First-principles data

[r2SCAN meta-GGA] rhombohedral Y2GeSe in R-3m: bulk modulus = 70 GPa
[r2SCAN meta-GGA] cubic UMn in I213: bulk modulus = 65 GPa